DFT results

Within detailed balance with unit sticking on rev-vdW-DF2, Zn(N(CH3)2)(C2H5) adsorbed on Mo(110) (remark: this method missed its lab check on binding energies) is found to have a log10(k_des/s⁻¹) at 200 °C of -10.5, a log10(k_des/s⁻¹) at 300 °C of -5.7 and a log10(k_des/s⁻¹) at 400 °C of -2.3.

dmbd adsorbed on Ru(0001) (dmbd: 2,3-dimethylbutadiene) was studied in detailed balance with unit sticking on rev-vdW-DF2 (remark: this method missed its lab check on binding energies), where its log10(k_des/s⁻¹) at 200 °C equals -9.0, its log10(k_des/s⁻¹) at 300 °C equals -4.2 and its log10(k_des/s⁻¹) at 400 °C equals -0.8.